Simulation summary

Crystal  Symmetry  System  Method  Result
PtSn2S2Se4  -  two-dimensional crystal  HSE06@PBE  ionization energy 6.18 eV
orthorhombic Al2B2N3As  Pmm2  -  AM05  mean electron mass 0.30 m_e